r2SCAN meta-GGA predicts that NiTiP2 [Pnma] has an ε2^inter(3 eV) of 15 and an ε2^inter(5 eV) of 13.
r2SCAN meta-GGA predicts that Al3Ta2 [C2/m] has a ⟨ε2^inter⟩ (800–2500 nm) of 28.